Simulation summary

- Si(111) covered with hydrogen except at the reacting site, band of the antisymmetric Si-H stretch of SiH2 bonded to two Si (one mode per cell) at the reacting site after the step Si2H6(g) → Si2H5* + H* (at two neighbouring top atoms (bare Si and bare Si)), slab model with a cell area of 1.2 nm²: DFT-PBEsol (remark: the product may have lower forms) mean bond length ⟨r⟩ of the stretching bonds 1.504 Å
- α-cristobalite SiO2(101) with a single-silanol density of 4.9 nm⁻², band of the Si-O stretch of OH bonded to Si (2 modes per cell) at the reacting site before the step Mg-O-H* + Hf(NMe2)4 → Mg-O-Hf(NMe2)3* + HNMe2 (earlier: MgCp2 binds at O-H and loses Cp as CpH, then H2O replaces the grafted group's Cp with OH, releasing CpH), slab model with a cell area of 1.6 nm²: r2SCAN+rVV10 (remark: other bonds also changed, which the equation doesn't show) mean bond length ⟨r⟩ of the stretching bonds 1.639 Å, Cartesian interatomic force constant along the bond 24.7 eV/Å²
- bare Ir(111), band of the antisymmetric C-H stretch of CH3 bonded to N (the highest in wavenumber of 3 such; one mode per cell) at the reacting site after the step Hf(NMe2)4 → Hf(NMe2)3* + NMe2*, 1.0 nm² cell: r2SCAN+rVV10 (remark: the product may have lower forms) mean bond length ⟨r⟩ of the stretching bonds 1.089 Å, Cartesian interatomic force constant along the bond 30.4 eV/Å²
- pristine Ru(0001), band of the C-C stretch of CH bonded to two C and Ru (the 3rd highest in wavenumber of 4 such; one mode per cell) at the reacting site after the step RuCp2 → C10H9Ru* + H* (RuCp2 dissociates at a C-H bond of a ring), slab model with a cell area of 1.0 nm²: rev-vdW-DF2 (remark: the product may have lower forms) mean bond length ⟨r⟩ of the stretching bonds 1.435 Å
- β-Si3N4(10-10) with NH2 and NH coverages of 4.5 and 4.5 nm⁻², band of the C-H stretch of CH3 bonded to N (the higher in wavenumber of 2 such; one mode per cell) at the reacting site after the step N-H* + Hf(NMe2)4 → N-Hf(NMe2)3* + HNMe2, slab model with a cell area of 1.3 nm²: DFT-PBEsol (remark: the product may have lower forms) mean bond length ⟨r⟩ of the stretching bonds 1.106 Å
- amorphous HfO2 with a surface OH density of 6.7 nm⁻², band of the O-H stretch of hydrogen-bonded OH bonded to two Hf (the higher in wavenumber of 2 such; one mode per cell) at the reacting site after the step O-H* + O-HfCl3* → (O)2HfCl2* + HCl (earlier: HfCl4 binds at O-H and loses Cl as HCl), slab model with a cell area of 1.2 nm²: DFT-PBEsol (remark: one small patch, and a learned potential made the glass; the product may have lower forms) mean bond length ⟨r⟩ of the stretching bonds 0.987 Å
- pristine Mo(110), band of the C-O stretch of O bonded to C and two Mo (the 3rd highest in wavenumber of 3 such; one mode per cell) at the reacting site after the step Ru(dmbd)(CO)3 → Ru(dmbd)(CO)2* + CO* (dmbd = 2,3-dimethylbutadiene), slab model with a cell area of 1.1 nm²: rev-vdW-DF2 (remark: the product may have lower forms) mean bond length ⟨r⟩ of the stretching bonds 1.349 Å
- pristine Rh(111), band of the antisymmetric C-H stretch of CH3 bonded to three Rh (2 modes per cell) at the reacting site after the step InMe3 → InMe2* + Me*, slab model with a cell area of 1.0 nm²: DFT-PBEsol (remark: the product may have lower forms) mean bond length ⟨r⟩ of the stretching bonds 1.136 Å